r2SCAN on HSE06 geometries predicts that a vacancy of N in β-Si3N4 (P63/m) (charge -2, spin 1/2, on the N site with 3 Si at a mean 1.74 Å, about Cs symmetry, nucleus: N with 3 Si at 1.71 to 1.81 Å, 3.79 Å from the atom with the most spin, mean of 2 alike) (remark: in a test radical the isotropic part was over 25% off the all-electron value) has an isotropic ¹⁴N hyperfine coupling a of 4.34 MHz and an axial ¹⁴N hyperfine coupling b (A∥ = a + 2b) of 0.52 MHz.
ωB97M-V//r2SCAN+rVV10 gives the reaction O-H* + butanal → O-(butanal·H)* on methylated amorphous SiO2 with 2.8 × 10¹⁴ Si-CH3/cm² and 1.4 × 10¹⁴ OH/cm² (SiOCH model) (1.45 nm² supercell) (remark: not checked against measurements; one patch of a glass that a learned potential made; the slab may have a lower form) a reaction energy (from the separated reactants to the adsorbed products) of -0.85 eV.
r2SCAN on HSE06 geometries predicts that the point defect Zn_Al in corundum (aluminum oxide) (charge +1, spin 1, about C3 symmetry, nucleus: Zn with 6 O at 1.93 to 2.08 Å, part of the defect, 2.08 Å from the atom with the most spin) (remark: the isotropic part lacks core polarization) has an isotropic ⁶⁷Zn hyperfine coupling a of -48.9 MHz and an axial ⁶⁷Zn hyperfine coupling b (A∥ = a + 2b) of -0.44 MHz.
scalar-relativistic r2SCAN predicts that an isolated pair of neutral Zr and Cs atoms (lowest electronic state found, spin-unrestricted) has a net number of unpaired spins (0.35 Å apart) of 1, a net number of unpaired spins (0.4 Å apart) of 1, a net number of unpaired spins (0.45 Å apart) of 1, a net number of unpaired spins (0.5 Å apart) of 5, a net number of unpaired spins (0.6 Å apart) of 1 and a net number of unpaired spins (0.7 Å apart) of 1.
scalar-relativistic CCSD(T) gives an isolated pair of neutral Y and Au atoms (lowest electronic state found, relative to the separate atoms) (remark: not checked against measurements) an interaction energy (0.35 Å apart) of 10417.4 eV, an interaction energy (0.4 Å apart) of 7177.8 eV, an interaction energy (1 Å apart) of 251.8 eV, an interaction energy (1.1 Å apart) of 157.9 eV, an interaction energy (1.2 Å apart) of 100.4 eV and an interaction energy (1.3 Å apart) of 64.36 eV.
HSE06 on r2SCAN geometries predicts that an O atom (bonded to 2 In and 1 Ga; 3.99 Å from the defect) at interstitial H (charge +1; as a hydroxyl; nearest metals In at 2.5 Å, Ga at 2.6 Å, In at 2.7 Å, In at 2.7 Å and In at 2.8 Å) in amorphous indium gallium zinc oxide with an atomic ratio of In:Ga:Zn = 3:1:1 (remark: such values missed their lab check; a learned potential made the glass) has a quadrupole coupling C_Q of ¹⁷O of 3.28 MHz.
ωB97M-V/C-PCM//B3LYP-D4 predicts that the aqueous reaction Si(NH2)3(N(CH3)2) + H2O → CH3(NHCH3) + Si(OH)(NH2)3 (undissociated molecules at 1 mol/L in pure water, no explicit solvent) (remark: checked against only a few measurements) has a Gibbs energy of reaction at 25 °C of -61.1 kJ/mol.
r2SCAN gives interstitially incorporated H close to where the HfO2/SiO2 stack meets a strained Si0.75Ge0.25(001) layer pseudomorphic to Si (1.6 Å into the amorphous SiO2 from interface 1, the upper (001) face of Si0.75Ge0.25 against SiO2, bonded to 1 O at charge +1, bonded to 1 Si at charge -1) (remark: one site in one model; one charge is only metastable; a lower state of another sort isn't counted; the same calculation in HSE06 missed its lab check) a transition level above valence band of Si0.75Ge0.25 (0/-1) of -1.55 eV.
transition-state theory on HSE06-D3(BJ)//r2SCAN+rVV10 with a CCSD(T) cluster correction gives the reaction GeH3(g) + H* → GeH4(g) (abstraction by a radical) at a surface Si atom on H-covered Si(001)-2×1 (2.36 nm² cell) (remark: r2SCAN+rVV10 missed its lab check on barriers; a barrierless path may exist) a log10 of the rate of crossing the barrier in s⁻¹ (from the gas at 1 Torr, per free site, 400 °C) of 3.8, a log10 of the rate of crossing the barrier in s⁻¹ (from the gas at 1 Torr, per free site, 600 °C) of 3.8, a log10 of the rate of crossing the barrier in s⁻¹ (from the gas at 1 Torr, per free site, 800 °C) of 3.8, a log10 of the rate of crossing the barrier in s⁻¹ (from the gas at 1 Torr, per free site, 1000 °C) of 3.9, a log10 of the rate constant of crossing the barrier in s⁻¹ (from the adsorbed state, 400 °C) of 11.3 and a log10 of the rate constant of crossing the barrier in s⁻¹ (from the adsorbed state, 600 °C) of 11.6.
LAK on r2SCAN geometries gives an O atom (neighbours Ga at 1.83 Å (which has 4 O), Ga at 1.97 Å (5 O), In at 2.11 Å (4 O); 5.81 Å from the defect) at an O vacancy holding one H (charge 0; as H on metal; the missing O was bonded to 3 Ga; nearest metals Ga at 1.8 Å, Ga at 1.8 Å, Ga at 2.4 Å, Ga at 3.4 Å and Ga at 3.5 Å) in amorphous In-Ga oxide (In:Ga = 1:5) (remark: not checked against measurements; a learned potential made the glass; this form is never the stable one in HSE06) an isotropic ¹⁷O hyperfine coupling of -54.1 MHz, a principal ¹⁷O hyperfine value (smallest in size) of -41.1 MHz, a principal ¹⁷O hyperfine value (middle in size) of -41.3 MHz and a principal ¹⁷O hyperfine value (largest in size) of -79.8 MHz.
ωB97X-D3(BJ) gives gaseous ScF2 (name: scandium difluoride) a Hirshfeld charge on the Sc atom of 0.67 e, a Hirshfeld charge on each F atom of -0.34 e, a Hirshfeld spin population on the Sc atom of 0.98 and a Hirshfeld spin population on each F atom of 0.01.
ωB97M-V//ωB97X-D3(BJ) predicts that the gas-phase dissociative ionization e⁻ + PtMe → Pt⁺ + CH3 + 2 e⁻ (remark: not checked against measurements) has a thermochemical threshold energy at 0 K of 11.61 eV.
scalar-relativistic r2SCAN gives the F + W system (two neutral atoms in free space) (classical trajectories on the repulsive branch of the lowest potential curve found, F impinging on stationary W, laboratory impact energy) (remark: not checked against measurements) a nuclear stopping cross section (at 110 eV) of 54.5 eV Å², a nuclear stopping cross section (at 331 eV) of 102 eV Å², a nuclear stopping cross section (at 1103 eV) of 182 eV Å² and a nuclear stopping cross section (at 3310 eV) of 270 eV Å².
ωB97M-V//ωB97X-D3(BJ) gives gaseous GeEt3 (name: triethylgermanium) a Ge 4p share of the orbital emptied by vertical ionization of 66 %, a C 2p share of the orbital emptied by vertical ionization of 13 %, a Ge 4s share of the orbital emptied by vertical ionization of 10 %, a H 1s share of the orbital emptied by vertical ionization of 8 % and a root-mean-square radius of the orbital emptied by vertical ionization of 1.8 Å.
r2SCAN gives a Zn atom (bonded to 4 O; 3.14 Å from the defect) at interstitial H (charge +1; as a hydroxyl; nearest metals Ga at 2.4 Å, Ga at 2.6 Å, In at 2.8 Å, Zn at 3.1 Å and In at 3.3 Å) in amorphous indium gallium zinc oxide with an atomic ratio of In:Ga:Zn = 1:1:2 (remark: not checked against measurements; a learned potential made the glass; without the cell's charged background, about 0.2 eV higher per unit of positive charge; with the core hole its sign may differ) an initial-state Zn 1s binding-energy shift (relative to its element's mean in the defect-free film) of 0.23 eV and an initial-state Zn 1s binding-energy shift (relative to the same atom without the defect) of 0.10 eV.
r2SCAN on PBEsol geometries predicts that atomic site-swapping disorder in scandium trialuminide (Al3Sc) (Pm-3m) (long-range atomic order 0.00, ordered limit 1, random limit 0) (remark: the lattice partly rebuilt itself on relaxing; a cell changed shape, which a film might not allow) has a density of states at the Fermi level of 0.50 states/(eV atom) and an energy above the perfect crystal of 0.272 eV/atom.